Ti8Si5Ge3 (Pm), +2% biaxial strain in the (001) plane, other dimensions held | MACE-MPA-0 (machine-learned potential) | energy relative to the unstrained cell 11.02 meV/atom | mean in-plane stress, positive in tension 5.455 GPa
theta-Al2O3 (C2/m, No. 12), -0.5% uniaxial strain along [010] | rigid-ion Morse (force field) | energy relative to the unstrained cell 0.214 meV/atom | uniaxial stress, positive in tension -1.578 GPa
rock-salt TiN (Fm-3m), -2% uniaxial strain along [001] | GFN1-xTB (tight binding) | energy relative to the unstrained cell 3.171 meV/atom | uniaxial stress, positive in tension -5.786 GPa
Ag5 Cu1 Sn2 (Pm, No. 6), +2% uniaxial strain along [010] | r2SCAN (remark: doubtful) | energy relative to the unstrained cell 1.773 meV/atom
Bi3 Ga2 In1 (I-4m2, No. 119), +3% biaxial strain in the (001) plane | PET-OMAD-S (machine-learned potential) | energy relative to the unstrained cell 7.779 meV/atom | mean in-plane stress, positive in tension 1.210 GPa
Bi1 Ge1 Sb1 Te4, 2D form, +2.4% biaxial strain in its plane | PBE | energy relative to the unstrained cell 7.656 meV/atom | mean in-plane stress, positive in tension 2.239 N/m
Cu1 Ta1 (R-3m, No. 166), +2.25% biaxial strain in the (0001) plane, other dimensions held | PET-MAD-S 1.6 (machine-learned potential) | energy relative to the unstrained cell 16.52 meV/atom | mean in-plane stress, positive in tension 6.766 GPa
Co1 Ge1 Ni1 Si1 (P21, No. 4), -1% biaxial strain in the (001) plane | PET-MAD-S 1.6 (machine-learned potential) | energy relative to the unstrained cell 1.604 meV/atom | mean in-plane stress, positive in tension -2.234 GPa
SiGe5N8 (Pm), +1.6% biaxial strain in the (001) plane, other dimensions held | r2SCAN | energy relative to the unstrained cell 8.620 meV/atom | mean in-plane stress, positive in tension 7.358 GPa
N5 Sc4 Y1 (Immm, No. 71), -0.8% biaxial strain in the (001) plane | r2SCAN | energy relative to the unstrained cell 2.452 meV/atom | mean in-plane stress, positive in tension -3.767 GPa
Co1 Mn1 Ni2 (Pmmm, No. 47), +1.5% uniaxial strain along [010] | PET-OMat-S (machine-learned potential) | energy relative to the unstrained cell 0.965 meV/atom | uniaxial stress, positive in tension 1.935 GPa
Pb2MoO5 (C2/m), -2% uniaxial strain along [010] | PET-OMat-S (machine-learned potential) | energy relative to the unstrained cell 1.227 meV/atom | uniaxial stress, positive in tension -1.058 GPa
MgZn2O3 (Imm2), +3% biaxial strain in the (001) plane | PBE | energy relative to the unstrained cell 6.142 meV/atom | mean in-plane stress, positive in tension 2.649 GPa
α-Si3N4 (P31c, No. 159), -0.5% biaxial strain in the (11-20) plane | MACE-MPA-0 (machine-learned potential) | energy relative to the unstrained cell 0.775 meV/atom | mean in-plane stress, positive in tension -2.349 GPa
Rb2Mg2SbBi (P4mm), -1% uniaxial strain along [001] | PBE | energy relative to the unstrained cell 0.258 meV/atom | uniaxial stress, positive in tension -0.220 GPa
ordered Mg0.5Zn0.5O (R3m, No. 160), +1.5% biaxial strain in the (0001) plane | MACE-MPA-0 (machine-learned potential) | energy relative to the unstrained cell 4.086 meV/atom | mean in-plane stress, positive in tension 3.479 GPa
Cd1 Se2 Te2 Zn3 (Pm, No. 6), +2.4% biaxial strain in the (001) plane | SevenNet-0 (machine-learned potential) | energy relative to the unstrained cell 6.886 meV/atom | mean in-plane stress, positive in tension 1.622 GPa
Pb3Se2Te (C2/m), +2% biaxial strain in the (001) plane | LDA | energy relative to the unstrained cell 6.216 meV/atom | mean in-plane stress, positive in tension 1.650 GPa
Bi1 Sb1 Se1 Te2 (P21/m, No. 11), -1.2% uniaxial strain along [100] | PBE+D3(BJ) | energy relative to the unstrained cell 0.771 meV/atom | uniaxial stress, positive in tension -0.651 GPa
Hf2 O8 Ti1 Zr1 (P-42m, No. 111), +2.4% biaxial strain in the (001) plane, other dimensions held | PBEsol | energy relative to the unstrained cell 19.39 meV/atom | mean in-plane stress, positive in tension 11.96 GPa
Hf2 S4 Se2 Zr1 (P3m1, No. 156), -0.5% biaxial strain in the (0001) plane | PET-MAD-S 1.6+D3(BJ) (machine-learned potential) | energy relative to the unstrained cell 0.373 meV/atom | mean in-plane stress, positive in tension -0.695 GPa
Re1 Ru2 Si2 Y1 (Cmmm, No. 65), +2% uniaxial strain along [100] | PBE | energy relative to the unstrained cell 4.811 meV/atom | uniaxial stress, positive in tension 4.827 GPa
ordered Ge0.125Si0.875 (Pm, No. 6), +2.4% uniaxial strain along [001], other dimensions held | Tersoff (force field) | energy relative to the unstrained cell 6.097 meV/atom | uniaxial stress, positive in tension 3.958 GPa
I2 Nb1 Se1, 2D form, +2.4% biaxial strain in its plane | PET-MAD-S 1.6 (machine-learned potential) | energy relative to the unstrained cell 8.108 meV/atom | mean in-plane stress, positive in tension 1.044 N/m
Ge1 O4 Ti1 (Cmmm, No. 65), -2% biaxial strain in the (100) plane | PW91 | energy relative to the unstrained cell 16.20 meV/atom | mean in-plane stress, positive in tension -12.69 GPa
Al3PAs2 (P3m1), +1% biaxial strain in the (0001) plane | r2SCAN | energy relative to the unstrained cell 2.407 meV/atom | mean in-plane stress, positive in tension 1.761 GPa
hexagonal Gd2O3 (P-3m1, No. 164), -1.5% uniaxial strain along [1-100] | rigid-ion Morse (force field) | energy relative to the unstrained cell -1.234 meV/atom | uniaxial stress, positive in tension 1.549 GPa
As8 Ge3 K4 Na4 Si1 (C2, No. 5), -2.4% biaxial strain in the (001) plane | PET-OMat-S (machine-learned potential) | energy relative to the unstrained cell 3.538 meV/atom | mean in-plane stress, positive in tension -0.836 GPa
C4 Hf3 W3 Zr2 (P3m1, No. 156), +2.4% biaxial strain in the (0001) plane | PET-MAD-S 1.6 (machine-learned potential) | energy relative to the unstrained cell 18.99 meV/atom | mean in-plane stress, positive in tension 8.386 GPa
fluorite CdF2, -1% biaxial strain in the (111) plane | PET-OMat-S (machine-learned potential) | energy relative to the unstrained cell 0.600 meV/atom | mean in-plane stress, positive in tension -0.736 GPa
ordered Si0.5Ge0.25Sn0.25 (P-4m2, No. 115), +1.5% biaxial strain in the (001) plane | MACE-MPA-0 (machine-learned potential) | energy relative to the unstrained cell 3.043 meV/atom | mean in-plane stress, positive in tension 1.299 GPa
α-B (R-3m, No. 166), +3.6% shear strain between [1-100] and [0001] | CHGNet 0.3.0 (machine-learned potential) | energy relative to the unstrained cell 2.859 meV/atom | shear stress 3.245 GPa